Simulation summary

Crystal & Symmetry & Case & Method & Remark & Result \\
\hline
Ga$_5$PAs$_3$Sb & R3m, no. 160 & point defect Te$_{As}$ (site 1 of 3), 1 in every 12 substituted & DFT-r2SCAN & doubtful & substitution energy E$_{sub}$ 0.99 eV \\
high-pressure uranium trioxide(100) & - & thickness t = 5.2 Å & DFT-HSE06 & - & surface energy 0.37 J/m² \\
Rb$_2$TiCl$_4$Br$_2$ & I4/mmm, no. 139 & point defect Se$_{Cl}$, 1 in every 16 substituted & DFT-PBEsol & - & substitution energy E$_{sub}$ 2.67 eV \\
InGa3P3Sb & Pm & Si substituting for In, 1 in 4 & LAK & doubtful: it includes the strain energy of another functional's geometry & substitution energy E$_{sub}$ 1.10 eV \\
yttrium fluoroselenide (YSeF) & P2$_1$/m, no. 11 & point defect Sb$_{Se}$ (site 4 of 4), 1 in every 16 substituted & DFT-HSE06 & doubtful: it includes the strain energy of another functional's geometry & substitution energy E$_{sub}$ 3.84 eV \\
BeZnS$_2$ & Pmn2$_1$, no. 31 & - & DFT-PBEsol & - & shear modulus (VRH average) 46.99 GPa; Hill-averaged Young's modulus 119.4 GPa; Hill-averaged Poisson ratio 0.270; longitudinal sound speed in the polycrystalline material 6.554 km/s; polycrystalline transverse sound velocity 3.678 km/s \\
ScPdGa$_5$ & P4/mmm, no. 123 & - & DFT-r2SCAN & - & lattice parameter along the a axis 4.266 angstrom; unit cell dimension c 6.607 angstrom \\
CuSe$_2$Br & P2$_1$/c, no. 14 & point defect As$_{Se}$ (site 1 of 2), 1 in every 16 substituted & r2SCAN+D3(BJ) & - & M$_{tot}$ per cell 1 μB; maximum local spin moment 0.185 μB \\
Cr$_2$Al(10$\bar{1}$0) & P$\bar{3}$m1, no. 164 & thickness t = 14.1 Å & MS-PBEl & doubtful: it includes the strain energy of another functional's geometry & surface energy 3.40 J/m² \\
Co$_2$Pd$_2$Ni$_5$ & - & slab model of the (100) surface, slab thickness of about 10 Å, surface indexed in the ordered cell & DFT-r2SCAN & - & density of states within about 0.2 eV of the Fermi energy 1.014 states/eV per atom; spin polarisation in the vicinity of the Fermi level -71.09 %; maximum local spin moment 2.231 μB \\
ScAl$_2$B$_3$N$_6$ & P31m, no. 157 & - & WC & doubtful: the cell and its end members may not have kept one structure & ΔH$_{mix}$ relative to AlBN$_2$ (P3m1) and ScBN$_2$ (P3m1) 10.41 meV per atom \\
BaPb2SrO4 & Cmmm & - & DFT-r2SCAN & - & formation energy -1.97 eV per atom \\
V$_3$Mo$_3$Sn$_2$ & R32, no. 155 & point defect Vac$_{V}^{0}$, 32-atom supercell, referenced to the pure elements & DFT-HSE06 & doubtful: it includes the strain energy of another functional's geometry & defect formation energy 2.93 eV \\
Pt9Zn2Sn & P4/mmm & Al substituting for Pt (site 2 of 4), 1 in 18 & MS-PBEl & - & density of states within about 0.4 eV of the Fermi energy 0.535 states/eV per atom \\
Ta$_4$W & - & slab model of the (100) surface, slab thickness ca. 7 Å, Miller indices {210} in the underlying cubic lattice, V substitution at the outermost Ta positions & rMS-RPBEl & - & density of states within about 0.2 eV of the Fermi energy 1.110 states/eV per atom \\
YCoSi & P4/nmm, no. 129 & point defect Sc$_{Y}$, 1 in every 8 substituted & DFT-r2SCAN & doubtful: the cells may be in different spin or electronic states, so their differences needn't come from the stated change & unit cell dimension c 6.803 angstrom; atomic volume change ΔΩ/Ω$_0$ -2.646 % \\